Computed values

| crystal | symmetry | case | method | remark | result |
|---|---|---|---|---|---|
| heavily doped AlSb (F-43m) with 1.56% substitution of Al by Cd ([Cd] = 2.7×10²⁰ cm⁻³) | - | regular array of uncharged dopant atoms, r2SCAN+rVV10-optimized cell of the undoped host, spin-orbit effects omitted | r2SCAN meta-GGA | not checked against measurements | E$_V$ − E$_F$ (undoped host with the same number of holes in jellium) 0.110 eV |
| non-crystalline In–Ga–Zn oxide with [In]:[Ga]:[Zn] = 3:2:1 | - | O atom (neighbours Zn at 1.86 Å (which has 4 O), In at 2.07 Å (5 O), In at 2.09 Å (5 O); 1.98 Å from the defect) at an O vacancy (charge +2; the missing O was bonded to 2 In, 1 Ga and 1 Zn; nearest metals In at 2.5 Å, Zn at 2.5 Å, In at 2.6 Å, Ga at 3.1 Å and Ga at 3.1 Å), broadening = 1 eV, energy calibrated to expt. ZnO peak | r2SCAN with a full core hole | such values missed their lab check; a learned potential made the glass | O K-edge XANES onset energy at σ = 0.25 Mb 531.81 eV; O K-edge absorption centroid position in the 528–548 eV window 538.33 eV; E$_{peak}$ (O K-edge XAS, peak 1 of 3) 534.0 eV; position of the 2nd of 3 oxygen K-edge absorption peaks 536.6 eV; oxygen K-edge NEXAFS peak position (3rd peak out of 3) 543.1 eV |
| complex between the products Al(CH$_3$CH)(C$_2$H$_5$)$_2$ and OH of the gas-phase Al(C$_2$H$_5$)$_3$ + O abstraction reaction | - | triplet electronic state | PBE0-D3(BJ)//ωB97X-D3(BJ) | not checked against measurements | ΔH_298 with respect to the isolated reactants -295.5 kJ mol⁻¹ |
| gas-phase dissociative ionization e⁻ + Co(CO)2(NO)(SMe2) → Co(CO)2(SMe2)⁺ + NO + 2 e⁻ | - | - | PBE0-D3(BJ)//ωB97X-D3(BJ) | not checked against measurements | thermochemical threshold E$_{th}$(0 K) 8.00 eV |
| cubic diamond (carbon) | - | substitutional Zr impurity, charge +1, spin 1/2, about Cs symmetry, nucleus: C with 4 C at 1.51 to 1.55 Å, 2.21 Å from the atom with the most spin, mean of 2 alike | r2SCAN on HSE06 geometries | in a test radical the isotropic part was over 25% off the all-electron value | carbon-13 contact hyperfine coupling 25.2 MHz; anisotropic ¹³C HFC A$_{aniso}$ (A∥ = A$_{iso}$ + 2A_aniso) 4.52 MHz |
| AuAl$_2$ (purple gold) | Fm$\bar{3}$m | Nb solute, Δμ$_i$ ≤ 0 and vacancy E$_f$ ≥ 0 as the only bounds on the rich limits, no limits from other compounds | optB86b-vdW on r2SCAN geometries | the same calculation in r2SCAN missed its lab check | equilibrium activation energy Q for diffusion via Al vacancies in the Au-rich limit, measured from its lowest-energy site 1.98 eV; activation energy for Al-vacancy-mediated diffusion at equilibrium under Al-rich conditions, referenced to the most stable site 2.64 eV |
| free-standing (111) slab of monoclinic (P21/c) ZrO$_2$ with 6 cation layers | - | bare, 1 Ge_Zr per 49 Å² cell, dopants in the surface cation layer | r2SCAN on r2SCAN+rVV10 geometries | the same calculation in r2SCAN+rVV10 missed its lab check; includes a lasting rearrangement of the host | segregation energy of Ge from the film's middle, negative if favorable -0.747 eV per Ge |
| α-cristobalite SiO2(101) with 4.9 single silanols per nm² | - | reaction O-Zr(MeCp)2(OMe)* + O3 → O-Zr(MeCp)(OMe)(MeCpO3)* (oxidant's insertion; following O-H* + Zr(MeCp)2Me(OMe) → O-Zr(MeCp)2(OMe)* + CH4; the grafted Zr is bonded to one O of the surface), 1.63 nm² cell | transition-state theory on r2SCAN+rVV10 | not checked against measurements; one determinant describes ozone poorly | lg(r/s⁻¹) per free surface site, gas → TS, 1 Torr, 400 °C 4.8; log10 of the rate constant in s⁻¹ from the adsorbed state at 100 °C 11.5; log10 of the rate constant in s⁻¹ from the adsorbed state at 200 °C 11.8; log10 of the rate constant in s⁻¹ from the adsorbed state at 300 °C 11.9; log10 of the rate constant in s⁻¹ from the adsorbed state at 400 °C 12.0 |
| Si dangling bond (backed by three C) with added O near the interface of nitrided SiO2 on the polar faces of 4H-SiC | - | 4H-SiC (0001) Si-face/SiO$_2$ after nitridation, interface 1, 0.7 Å into the 4H-SiC | HISS | one site in one model; the site was built around H, so may be tight; a lower structure may be missing; the passivant also bonds to other atoms; not checked against measurements | energy of the passivation reaction with atoms taken from or returned to O$_2$ molecules, for a Fermi level in the middle of the 4H-SiC band gap (negative when exothermic) -3.97 eV; passivation reaction energy (negative if exothermic) from H2O, releasing H2 (Fermi level at mid-gap of 4H-SiC) -1.21 eV |
| reaction 2 Al(C2H5)3(g) + 1/3 Ru3(CO)12(g) → RuAl2(s) + 6 C2H4(g) + 4 CO(g) + 3 H2(g) | - | - | RPBE//rev-vdW-DF2 | this method missed its lab check, putting depositions too far uphill | ZPE-uncorrected reaction energy (electronic energies only) 5.32 eV; Gibbs reaction energy at 200 °C, all gases at 1 bar each -2.49 eV; Gibbs reaction energy at 300 °C, all gases at 1 bar each -3.89 eV; Gibbs reaction energy at 400 °C, all gases at 1 bar each -5.27 eV |
| zinc-blende GaP | F-43m | Ru migration by the interstitial mechanism, path: the lowest for long-range travel, charge 0 | DFT (PBEsol) | not checked against measurements | lowest eigenvalue of the saddle-point elastic dipole tensor relative to the orientation-averaged ground state (positive for lattice expansion) 2.8 eV; middle principal value of the elastic dipole difference between the transition state and the orientational average of the ground state, positive for expansion 5.2 eV; largest eigenvalue of ΔP$_{ij}$ = P$_{ij}$(saddle) − ⟨P$_{ij}$(ground state)⟩ averaged over orientations (positive for lattice expansion) 6.1 eV |
| amorphous GaZnO_x (Ga/Zn = 1/1) | - | Ga atom (bonded to 4 O; 3.50 Å from the defect) at an O vacancy holding one H (charge -1; as H on metal; the missing O was bonded to 2 Ga and 1 Zn; nearest metals Ga at 1.7 Å, Ga at 2.0 Å, Zn at 2.2 Å, Ga at 3.6 Å and Ga at 3.6 Å) | r2SCAN meta-GGA | such values missed their lab check; a learned potential made the glass; metals trap two of the electrons | C_Q (e²qQ/h) of ⁷¹Ga -15.8 MHz; quadrupole asymmetry parameter η 0.59 |